Task: estimate the DFT-PBEsol result for the (010) surface of RuIrO4 (Cmmm) (6.3 Å film).
Answer: γ_surf 1.46 J m⁻²